First-principles data

Formula  Space group  Functional  Result
tetragonal K2Li2SeTe  P4mm, tetragonal  PET-OMAD-S (machine-learned potential)  Hill-averaged shear modulus GH 13.75 GPa; Young's modulus E in the Hill approximation 34.16 GPa; C11 43.26 GPa; C12 9.35 GPa; C13 14.94 GPa; C33 33.95 GPa
tetragonal BaBe2PAs  I4mm, tetragonal  PBEsol  Hill-averaged shear modulus GH 44.85 GPa; Young's modulus E in the Hill approximation 110.1 GPa; C11 147.1 GPa; C12 20.71 GPa; C13 40.28 GPa; C33 110.6 GPa
tetragonal CsSrSb  P4/nmm, tetragonal  PET-OMat-S+D3(BJ) (machine-learned potential)  Hill-averaged shear modulus GH 7.75 GPa; Young's modulus E in the Hill approximation 20.05 GPa; C11 29.27 GPa; C12 6.96 GPa; C13 11.36 GPa; C33 28.41 GPa
tetragonal Li2TlSbO4  I-42m, tetragonal  GAM  Hill-averaged shear modulus GH 16.41 GPa; Young's modulus E in the Hill approximation 43.92 GPa; C11 71.77 GPa; C12 43.76 GPa; C13 32.81 GPa
monoclinic YBiO4  P2/c, monoclinic  PET-OMat-S+D3(BJ) (machine-learned potential)  Hill-averaged shear modulus GH 52.09 GPa; Young's modulus E in the Hill approximation 136.2 GPa; ν (Hill average) 0.308; longitudinal sound speed in the polycrystalline material 4.993 km/s; polycrystalline transverse sound velocity 2.632 km/s; Debye temperature derived from elastic moduli 369.6 K
orthorhombic Hf3MoC4  Pmmm, orthorhombic  PET-OMat-S (machine-learned potential)  Hill-averaged shear modulus GH 179.7 GPa; Young's modulus E in the Hill approximation 436.7 GPa; ν (Hill average) 0.215; longitudinal sound speed in the polycrystalline material 6.463 km/s; polycrystalline transverse sound velocity 3.894 km/s; Debye temperature derived from elastic moduli 561.6 K
cubic YRhTe  F-43m, cubic  PET-MAD-S 1.6 (machine-learned potential)  Hill-averaged shear modulus GH 41.76 GPa; Young's modulus E in the Hill approximation 110.5 GPa; C11 166.6 GPa; C12 73.39 GPa; C44 38.81 GPa; ν (Hill average) 0.324
monoclinic TiGeN2O  Cc, monoclinic  MACE-MPA-0 (machine-learned potential)  Hill-averaged shear modulus GH 32.41 GPa; Young's modulus E in the Hill approximation 82.23 GPa; ω_max(Γ) of the simulation cell 690.0 cm-1; alloy formation enthalpy from the Cmc21 parent compounds Ge2N2O and Ti2N2O 48.95 meV atom⁻¹; ν (Hill average) 0.269; longitudinal sound speed in the polycrystalline material 5.456 km/s